- α-gallium(III) nitride, pair made of O incorporated on the N sublattice and a N vacancy defect (O$_\text{N}$–v$_\text{N}$), charge 0, atom: Ga with 2 N at 2.00 Å, 1 O at 2.20 Å and 1 Ga at 2.65 Å, 1.7 Å from the defect: DFT (r2SCAN) Bader charge of Ga (ground state) 0.92 e, change in the Bader charge of Ga (from the perfect crystal) -0.69 e
- InGaZnO$_{4}$ (indium gallium zinc oxide) (space group P2/m, #10), Rh incorporated on the Ga sublattice (Rh$_\text{Ga}$), ordered rows of gallium and zinc, defect charge +2: DFT (r2SCAN) Bader charge of Ga (mean over 2 atoms 3.4 Å from the defect's centre) 1.93 e, Bader charge of Zn (mean over 4 atoms 3.4 Å from the defect's centre) 1.35 e, Bader charge of In (one atom 3.7 Å from the defect's centre) 1.95 e